First-principles data

## amorphous phase of In-Ga-Zn-O with 3:1:1 cation stoichiometry, O atom (bonded to 1 In, 1 Ga and 1 Zn; 2.43 Å from the defect) at interstitial H (charge -1; as H on metal; nearest metals In at 1.8 Å, In at 2.0 Å, Ga at 3.2 Å, Zn at 3.3 Å and Ga at 3.5 Å)
r²SCAN results
remark: not checked against measurements; a learned potential made the glass; usually not the lowest form at this charge; without the cell's charged background, about 0.2 eV higher per unit of positive charge; with the core hole its sign may differ
initial-state chemical shift of the O 1s binding energy from its mean in the defect-free film: -0.27 eV
initial-state O 1s core-level binding energy shift relative to the same atom in the defect-free structure: -0.27 eV

## gaseous ZrCpCl3, name: trichloro(cyclopentadienyl)zirconium
G0W0@ωB97X-D3(BJ)//ωB97X-D3(BJ) results
remark: not checked against measurements
electron binding energy of occupied level 1, numbered downward from the highest with degenerate levels taken together: 9.9 eV
electron binding energy of occupied level 2, numbered downward from the highest with degenerate levels taken together: 11.2 eV
electron binding energy of occupied level 3, numbered downward from the highest with degenerate levels taken together: 11.7 eV
electron binding energy of occupied level 4, numbered downward from the highest with degenerate levels taken together: 12.2 eV
electron binding energy of occupied level 5, numbered downward from the highest with degenerate levels taken together: 12.6 eV
electron binding energy of occupied level 6, numbered downward from the highest with degenerate levels taken together: 14.2 eV